{"formula": "gas-phase dissociative ionization e⁻ + Ga(vinyl)2 → Ga(vinyl)⁺ + C2H3 + 2 e⁻", "xc": "CCSD(T)//ωB97X-D3(BJ)", "remark": "not checked against measurements", "0 K thermochemical limit for the reaction [eV]": 9.71}
{"formula": "non-crystalline InGaZnO4 formed by cooling at 270 kelvin per picosecond", "case": "O atom (bonded to 2 In, 1 Ga and 1 Zn at 1.84 to 2.35 Å), undefected host, quenched structure no. 4", "xc": "r2SCAN with semicore states", "remark": "such values missed their lab check; a learned potential made the glass", "¹⁷O NMR quadrupolar coupling parameter C_Q [MHz]": -1.78}
{"formula": "4H-silicon carbide", "case": "complex of a Ti-on-Si substitution and a missing C atom, at the h site of C and the k site of Si, spin moment 1 μB in charge state +1 and 0 μB in charge state 0", "xc": "DD-r2SCAN", "remark": "the spin is unsure", "trap level E_t − E_v (+/0) [eV]": 1.53, "donor ionization energy (+/0) [eV]": 1.97}
{"formula": "HfCp(NMe2)3 adsorbed on Si(100)-(2×1), with one Cl on each dimer atom", "case": "adsorbed without dissociation, 0.85/nm²", "xc": "r2SCAN+rVV10", "remark": "the gap nearly closes, so it's sensitive to the cell and method", "net QTAIM charge of the adsorbate [e]": 0.05, "shift in the local vacuum level above the surface upon adsorption [eV]": -0.18}
{"formula": "α-quartz silicon dioxide", "case": "complex of a C-on-O substitution and a N-on-O substitution, charge 0, spin 1/2, about C1 symmetry, nucleus: Si with 3 O at 1.61 to 1.63 Å and 1 N at 1.76 Å, 2.94 Å from the atom with the most spin", "xc": "DD-PBE0 on HSE06 geometries", "remark": "the isotropic part lacks core polarization", "A_iso(²⁹Si) [MHz]": -7.31, "anisotropic ²⁹Si hyperfine constant b (A∥ = a + 2b) [MHz]": -2.24}
{"formula": "aqueous half-reaction [CrF4(H2O)2]⁻ + e⁻ ⇌ [CrF4(H2O)]²⁻ + H2O", "xc": "r2SCAN-D4/SMD//B3LYP-D4 with 12 explicit outer waters", "remark": "the method's mean absolute error on like measurements is 0.30 V", "standard electrode potential vs SHE [V]": -1.47}
{"formula": "the reaction CH3NH2* → CH3NH* + H* on Ni/Si-terminated NiSi(111)", "xc": "rev-vdW-DF2", "remark": "this method missed its lab check", "energy barrier for the surface reaction from the adsorbed initial state [eV]": 0.79, "transition-state energy relative to the gas-phase reactant [eV]": -0.68}
{"formula": "(110) face of bare tungsten", "case": "ordered monolayer of the phosphonic acid C11H25O4P (R-PO(OH)2 → RPO3H* + ½ H2, R = 11-hydroxyundecyl), packing density 4.72 molecules/nm², 1 per supercell", "xc": "rev-vdW-DF2", "remark": "this kind of calculation missed its lab check; such changes were mostly too negative", "overlayer-induced change in work function ΔW [eV]": -3.46}
{"formula": "monoclinic hafnium dioxide", "case": "complex of a F-on-O substitution and a N-on-O substitution, charge +1, spin 1/2, on the O site with 3 Hf at a mean 2.08 Å and the O site with 3 Hf at a mean 2.08 Å, about C1 symmetry, nucleus: Hf with 6 O at 2.04 to 2.23 Å and 1 N at 2.12 Å, 2.12 Å from the atom with the most spin", "xc": "r2SCAN on HSE06 geometries", "remark": "this charge is never the stable one", "Voronoi spin population of the atom [electrons]": -0.006}
{"formula": "the reaction Ru(MeCp)2(g) + 32/3 H2(g) → Ru(s) + 19/6 C2H4(g) + 17/3 CH4(g)", "xc": "ωB97M(2) with measured sublimation enthalpies", "remark": "the same calculation in ωB97M-V missed its lab check", "reaction enthalpy at 298 K [eV]": -4.05}
{"formula": "LiPdIn2", "sg": "Fm-3m", "xc": "DFT (PBEsol)", "a-axis length [Å]": 6.5133}
{"formula": "oxidation of the Ge–H bond in the germanium cluster model GeH(GeH3)2-H by ClO⁻ in water", "case": "3 additional explicit water molecules, 1 M etchant, single-step oxidation", "xc": "r2SCAN-D4/SMD//B3LYP-D4", "remark": "this method missed its lab check; B3LYP-D4 and ωB97M-V disagree, so the saddle may be misplaced; ωB97M-V's barriers for Ge and SiGe are far above those from measured etch rates", "Gibbs free energy barrier at 25 °C (largest rise from the reactants or any preceding minimum) [kJ/mol]": 75.6, "log10 of the Eyring rate constant per bond (s⁻¹) at 25 °C and 1 M etchant": -0.5}
{"formula": "clean TiN(100)", "case": "reaction [C2H5O]* + MoF6 → F* + [C2H5O]MoF5 at a full inhibitor layer of ethanol (bound by EtOH → C2H5O* + ½ H2; 6.7 per nm²), lateral cell area: 1.78 nm²", "xc": "optB88-vdW//r2SCAN+rVV10", "remark": "not checked against measurements; other bonds change too", "reaction energy before product desorption, relative to the separated reactants [eV]": -1.09, "ΔE_r for non-interacting reactants going to non-interacting products [eV]": -0.10}
{"formula": "adsorbed COF2 on hydroxylated alpha-Al2O3(0001), 15.3 bridging OH/nm²", "case": "adsorbed without dissociation, 0.73/nm²", "xc": "ωB97M-V//r2SCAN+rVV10", "remark": "not checked against measurements", "adsorption energy, defined as E(adsorbate/surface) − E(surface) − E(free adsorbate) [eV]": -0.53}
{"formula": "elemental silver", "sg": "Fm-3m, #225", "case": "freestanding 0.56-nm-diameter nanowire oriented along the [111] direction, 10 atoms per unit cell", "xc": "PBEsol on rescaled r2SCAN geometries", "remark": "not checked against measurements; partly reconstructed from the ideal cut", "formation energy per atom relative to the parent bulk crystal at 0 K [eV/atom]": 0.920, "effective surface energy γ_eff at 0 K (excess energy per nominal area) [J/m^2]": 1.22}
{"formula": "Sn(NMe2)4 adsorbed on bare MgO(100)", "case": "adsorbed without dissociation, 0.71/nm²", "xc": "r2SCAN+rVV10", "remark": "not checked against measurements", "adsorption energy, defined as E(adsorbate/surface) − E(surface) − E(free adsorbate) [eV]": -1.83}
{"formula": "clean (110) surface of molybdenum", "case": "C atom (in C2H6In; bonded to 3 H and In, and to Mo of the surface) of the adsorbed product of the step InMe3 → InMe2* + Me*, θ = 0.89 nm⁻²", "xc": "r2SCAN+rVV10", "remark": "the product may have lower forms", "d_min(C–H) [Å]": 1.09, "length of the longest carbon–hydrogen bond [Å]": 1.14, "C-In bond distance [Å]": 2.58, "length of the C-Mo bond to the substrate [Å]": 2.23, "height above the topmost non-hydrogen atom of the adsorbate-free surface [Å]": 2.5}
{"formula": "Si-C bond breaking by OH⁻ in the water-solvated SiF3-CH3 cluster model of a low-permittivity organosilicate", "case": "extra explicit waters: 6, etchant: 1 M, mechanism: associative, path: alternative to the lowest found", "xc": "LC-ωPBE-D3(BJ)/SMD//B3LYP-D4", "remark": "this method missed its lab check", "Gibbs free energy barrier at 25 °C (largest rise from the reactants or any preceding minimum) [kJ/mol]": 139.6}
{"formula": "beta-ZrF4 (100)", "case": "ligand transfer F* + AlCl(CH3)2 → Cl* + AlF(CH3)2, which hands Cl to a top Zr atom (originally bonded to 6 F; already with 1 Cl in place of as many F), lateral cell area of 1.54 nm²", "xc": "r2SCAN+rVV10", "product-state length of the new Cl-Zr bond [Å]": 2.40}
{"formula": "gaseous Hf(NEt2)2", "case": "name: bis(diethylamido)hafnium", "xc": "binary-encounter-Bethe (BEB) theory on Hartree-Fock orbitals with an ωB97M-V threshold", "remark": "not checked against measurements; Hartree-Fock's electronic state may differ from DFT's", "total ionization cross section at an incident electron energy of 8 eV [Å²]": 1.35, "total ionization cross section at an incident electron energy of 10 eV [Å²]": 2.65, "total ionization cross section at an incident electron energy of 12 eV [Å²]": 4.06, "total ionization cross section at an incident electron energy of 15 eV [Å²]": 6.79, "total ionization cross section at an incident electron energy of 20 eV [Å²]": 13.2, "total ionization cross section at an incident electron energy of 30 eV [Å²]": 22.5}
{"formula": "wurtzite GaN", "sg": "P63mc", "case": "vacancy of Ga next to a vacancy of N, charge +1, spin 1/2, about C1 symmetry, nucleus: N with 4 Ga at 1.94 to 1.96 Å, 2.98 Å from the atom with the most spin", "xc": "DD-PBE0 on HSE06 geometries", "isotropic ¹⁴N hfcc [MHz]": 4.07, "¹⁴N anisotropic hyperfine constant b (A∥ = a + 2b) [MHz]": 2.08, "quadrupolar coupling constant C_Q for nitrogen-14 [MHz]": 0.05, "Voronoi spin population of the atom [electrons]": 0.036}
{"formula": "Pt5GaP", "sg": "P4/mmm, #123", "case": "r2SCAN-relaxed structure", "xc": "LAK + Boltzmann transport with a constant relaxation time", "remark": "the same calculation in r2SCAN missed its lab check on Hall coefficients for a constant mean free path; the lattice has imaginary phonons at 295 K in one or more functionals; a component's sign depends on the scattering that is assumed", "initial slope dρ_H/dB of the ordinary Hall resistivity for B ∥ a at 295 K (negative if electron-like) [×10⁻¹⁰ m³/C]": 8.96, "low-field ordinary Hall coefficient R_H at 295 K for B ∥ c [×10⁻¹⁰ m³/C]": 10.8, "orientationally averaged weak-field ordinary Hall coefficient at 295 K [×10⁻¹⁰ m³/C]": 9.58}
{"formula": "the Σ41 (910)[001] symmetric tilt grain boundary in bcc Nb", "xc": "r2SCAN meta-GGA", "remark": "may depend on the cell's size", "smallest distance between two Nb atoms [Å]": 2.60}
{"formula": "amorphous Ga2O3 (a-Ga2O3)", "case": "O atom (bonded to 3 Ga at 1.83 to 1.91 Å), undefected host, quenched structure no. 4", "xc": "LAK on r2SCAN geometries", "remark": "such values missed their lab check; a learned potential made the glass", "¹⁷O NMR quadrupolar coupling parameter C_Q [MHz]": 4.93}